DFT results

- Na2PaIrO6 (space group C2/m): r2SCAN magnetic moment per atom 0.00 μB/atom
- ZrTe (space group P-6m2, No. 187): r2SCAN abs. cross section per particle volume (small sphere in water, 400–700 nm) 13 μm²/μm³, abs. cross section per particle volume (small sphere in water, 700–1350 nm) 4.3 μm²/μm³